4H-silicon carbide, W_{Si} center, most favourable atomic arrangement for each defect charge / HSE06 (remark: not checked against measurements) / transition level above the valence band top at a hydrostatic volume change of -1.5% (+2/+1): 1.038 eV / transition level above the valence band top at a hydrostatic volume change of +1.5% (+2/+1): 0.997 eV / transition level above the valence band top at -2% biaxial strain in the (001) plane (+2/+1): 0.984 eV / transition level above the valence band top at +2% biaxial strain in the (001) plane (+2/+1): 0.889 eV / transition level above the valence band top at -1% strain under uniaxial stress along [100] in the most favourable orientation (+2/+1): 0.940 eV / transition level above the valence band top at +1% strain under uniaxial stress along [100] in the most favourable orientation (+2/+1): 0.960 eV
AlN (aluminum nitride), V_{N}-B_{Al} associate, most favourable atomic arrangement for each defect charge / HSE06 (remark: not checked against measurements) / transition level above the valence band top at a hydrostatic volume change of -1.5% (0/-1): 4.870 eV / transition level above the valence band top at a hydrostatic volume change of +1.5% (0/-1): 4.643 eV / transition level above the valence band top at -2% biaxial strain in the (001) plane (0/-1): 5.188 eV / transition level above the valence band top at -1% strain under uniaxial stress along [100] in the most favourable orientation (0/-1): 4.906 eV / transition level above the valence band top at +1% strain under uniaxial stress along [100] in the most favourable orientation (0/-1): 4.694 eV
monoclinic HfO2 (P21/c), F on O's site next to interstitial N, in its lowest form at each charge / HSE06 (remark: the pair may not be bound; the supercell may bias an open shell's anisotropy; not checked against measurements) / transition level above the valence band top at a hydrostatic volume change of -1.5% (+3/+2): 1.830 eV / transition level above the valence band top at a hydrostatic volume change of +1.5% (+3/+2): 1.952 eV / transition level above the valence band top at -2% biaxial strain in the (001) plane (+3/+2): 1.885 eV / transition level above the valence band top at +2% biaxial strain in the (001) plane (+3/+2): 1.961 eV / transition level above the valence band top at -1% strain under uniaxial stress along [100] (+3/+2): 1.883 eV / transition level above the valence band top at +1% strain under uniaxial stress along [100] (+3/+2): 1.882 eV